Calculated properties

Within DFT-HSE06, a neutral gold-on-yttrium antisite defect (Au(Y)) in Bi2AuY (P4/mmm) (32 atoms/cell) is found to have a DOS within ~0.4 eV of E_F of 0.427 states/eV per atom.
Ga2IrBa (P63/mmc) was studied in DFT-PBEsol, where its bulk modulus B equals 73 GPa.
Within r²SCAN-L, ordered ZnSe0.25S0.5Te0.25 (I-4) is found to have a hole effective mass (harmonic mean over directions) of 0.381 m0 and an energy of mixing ΔE_mix (reference states: Zn4Se3Te and Zn4S3Te, both in space group I-42m) of -0.362 meV/atom.
Within r²SCAN+rVV10, the (110) surface of ScSbSe (P4/nmm) (5.4 Å film) is found to have a surface energy σ of 0.63 J m-2.